compound, case, method, remark, result
reaction TiCpCl3* → Ti(cyclo[CCHCHCHCH])Cl3* + H* on Al-terminated Al3Ti(110) precovered with 5.0 C2H5 per nm², surface cell area 1.4 nm², RPBE//rev-vdW-DF2, "the layer rearranges into a higher form than its reference, and a lower one may exist; the reactant is unbound in this method, so this means little", "ETS − EIS, with the adsorbed reactant as initial state 4.01 eV"
reaction Co(iPr-amd)2* → Co(CH3CH(CH3)NC(CH3)NC(CH3)CH3)(iPr-amd)* + H* on Co/Si-terminated CoSi(100) precovered with 0.6 iPr-amd per nm², "1.56 nm² cell, iPr-amd: N,N'-diisopropylacetamidinate", optB88-vdW//rev-vdW-DF2, the same calculation in rev-vdW-DF2 missed its lab check on clean surfaces' barriers; an adsorbed state may be short-lived; DFT didn't follow the whole path, "ETS − EIS, with the adsorbed reactant as initial state 1.58 eV"
(CH3)3CN* release from Mo((CH3)3CN)2(N(CH3)2)2* to form Mo((CH3)3CN)(N(CH3)2)2* on Mo(321) bearing a coadsorbed Al layer of 5.4 atoms per nm², surface cell area 1.67 nm², r2SCAN+rVV10//rev-vdW-DF2, the same calculation in rev-vdW-DF2 missed its lab check on clean surfaces' barriers, "ETS − EIS, with the adsorbed reactant as initial state 0.30 eV; TS energy vs. gas-phase reactant -3.11 eV"
Al(CH3)Cl* → Al(CH3)* + Cl* on Rh(100), -, RPBE//rev-vdW-DF2, "the path may rise further; only an estimate, as no saddle converged", "ETS − EIS, with the adsorbed reactant as initial state 0.48 eV"
reaction Ti(CH3CH(CH3)O)4* → Ti(CH3CH(CH2)O)(CH3CH(CH3)O)3* + H* on Si/Ti-terminated C54-TiSi2(131) (axes a < b < c), -, optB88-vdW//rev-vdW-DF2, the same calculation in rev-vdW-DF2 missed its lab check, "ETS − EIS, with the adsorbed reactant as initial state 1.48 eV; TS energy vs. gas-phase reactant -2.53 eV"
the reaction CH3N(CH)CH3* → N(CH3)2* + CH* on Al/Cu-terminated θ-CuAl2(101), -, rev-vdW-DF2, this method missed its lab check, "ETS − EIS, with the adsorbed reactant as initial state 0.91 eV"
elementary step Ir(hfac)(CO)2* → Ir(hfac)(CO)* + CO* on O-precovered Ir(211) (7.7 O/nm²), "1.82 nm² cell, hfac: hexafluoroacetylacetonate", rev-vdW-DF2, "this method missed its lab check on clean surfaces' barriers; the barrier may be far too high, as the path may not begin at the reactant's lowest pose", "ETS − EIS, with the adsorbed reactant as initial state 0.73 eV; TS energy vs. gas-phase reactant -0.67 eV"
"surface reaction Al(C2H5)2F_ads → Al(C2H5)2_ads + F_ads on RuAl(110), Al/Ru termination", -, RPBE//rev-vdW-DF2, the top lies below the separated reactants or products, "ETS − EIS, with the adsorbed reactant as initial state 0.44 eV; TS energy vs. gas-phase reactant -0.21 eV"
dissociation of adsorbed SiCl3F into adsorbed SiCl3 and F on Ni/Si-terminated NiSi(010) (b < a < c setting), -, rev-vdW-DF2, "this method missed its lab check; only an estimate, as no saddle converged", "ETS − EIS, with the adsorbed reactant as initial state 0.36 eV; TS energy vs. gas-phase reactant -0.02 eV"
reaction Ru(cymene)(chd)* → Ru(cymene)* + chd* on Ru(10-15) precovered with 5.9 O per nm², "1.69 nm² cell, chd: 1,3-cyclohexadiene, cymene: p-cymene", RPBE//rev-vdW-DF2, "the layer rearranges into a higher form than its reference, and a lower one may exist; an adsorbate's ring lies on the surface, and has nearly left its metal; an adsorbed state may be short-lived; it may split as it lands; the barrier may be far too high, as the path may not begin at the reactant's lowest pose; the search may have missed a lower arrangement of the layer; the reactant is unbound in this method, so this means little", "ETS − EIS, with the adsorbed reactant as initial state 0.10 eV"
dissociation of CH3CHCHC* into CH2CHCHC* and H* on the Si-terminated HfSi(210) surface (lattice parameters b < c < a), -, r2SCAN+rVV10//rev-vdW-DF2, the same calculation in rev-vdW-DF2 missed its lab check, "ETS − EIS, with the adsorbed reactant as initial state 0.93 eV"
dissociation of adsorbed H2 into 2 adsorbed H on Al/Rh-terminated RhAl(110) precovered with N(CH3)2 at 3.0 per nm², surface cell area 1.01 nm², RPBE//rev-vdW-DF2, it may split as it lands, "ETS − EIS, with the adsorbed reactant as initial state 0.02 eV"
the reaction SiH3I* → SiH2I* + H* on Co/Si-terminated CoSi2(110), -, r2SCAN+rVV10//rev-vdW-DF2, the same calculation in rev-vdW-DF2 missed its lab check; it probably has a faster way to split, "ETS − EIS, with the adsorbed reactant as initial state 0.02 eV; TS energy vs. gas-phase reactant -1.70 eV"
the reaction Si2Cl6* → 2 SiCl3* on Si-terminated tetragonal MoSi2(112) precovered with 3.0 (Cp) per nm², 1.65 nm² cell, rev-vdW-DF2, "this method missed its lab check on clean surfaces' barriers; the surface itself rearranges; the layer rearranges into a higher form than its reference, and a lower one may exist; the search may have missed a lower arrangement of the layer; DFT didn't follow the whole path; further bonds break past the saddle", "ETS − EIS, with the adsorbed reactant as initial state 1.98 eV; TS energy vs. gas-phase reactant 1.37 eV"
surface decomposition of H2O* to OH* + H* on the Al termination of Ni2Al3(10-11), -, optB88-vdW//rev-vdW-DF2, the same calculation in rev-vdW-DF2 missed its lab check, "ETS − EIS, with the adsorbed reactant as initial state 0.22 eV; TS energy vs. gas-phase reactant -0.51 eV"
elementary step CH2CCH* → CH2* + CHC* on HfN(100) with mixed Hf/N termination, -, RPBE//rev-vdW-DF2, -, "ETS − EIS, with the adsorbed reactant as initial state 1.38 eV"
"dmap release from surface-bound Al(C2H5)2(dmap) on Al-terminated NiAl(100), with both fragments remaining adsorbed", dmap: 1-dimethylamino-2-propoxide, r2SCAN+rVV10//rev-vdW-DF2, the same calculation in rev-vdW-DF2 missed its lab check, "ETS − EIS, with the adsorbed reactant as initial state 0.46 eV; TS energy vs. gas-phase reactant -2.06 eV"
the reaction SiHCl3* → SiCl3* + H* on Si-terminated tetragonal WSi2(112) precovered with 6.4 Br per nm², 1.24 nm² cell, RPBE//rev-vdW-DF2, "the surface itself rearranges; the layer has a lower arrangement that the search missed; the barrier may be too high, as the path starts above the reactants' lowest state; the layer rearranges into a higher form than its reference, and a lower one may exist; the reactant is unbound in this method, so this means little", "ETS − EIS, with the adsorbed reactant as initial state 2.63 eV"
reaction cyclo[CCCHCHCH]* → CHCHCHCC* on Al/Cu-terminated η2-CuAl(001) (axes b < c < a), -, RPBE//rev-vdW-DF2, -, "ETS − EIS, with the adsorbed reactant as initial state 1.83 eV"